[HSE06 + Boltzmann transport with a constant mean free path] YPb3 (Pm-3m), r²SCAN geometry (remark: not checked against measurements): three-axis-averaged transverse orbital Δρ/ρ(0) at Bℓ = 100 T nm (ℓ the mean free path) = 2.9 %, three-axis-averaged transverse orbital Δρ/ρ(0) at Bℓ = 1000 T nm (ℓ the mean free path) = 51 %, three-axis-averaged longitudinal orbital magnetoresistance at Bλ = 100 T·nm = 2.1 %, three-axis-averaged longitudinal orbital magnetoresistance at Bλ = 1000 T·nm = 29 %
[PBEsol + Boltzmann transport with a constant mean free path] Hf9Ni11 (I4/m), r2SCAN structure (remark: not checked against measurements): three-axis-averaged transverse orbital Δρ/ρ(0) at Bℓ = 100 T nm (ℓ the mean free path) = 4.7 %, three-axis-averaged transverse orbital Δρ/ρ(0) at Bℓ = 1000 T nm (ℓ the mean free path) = 110 %, three-axis-averaged longitudinal orbital magnetoresistance at Bλ = 100 T·nm = 2.4 %, three-axis-averaged longitudinal orbital magnetoresistance at Bλ = 1000 T·nm = 35 %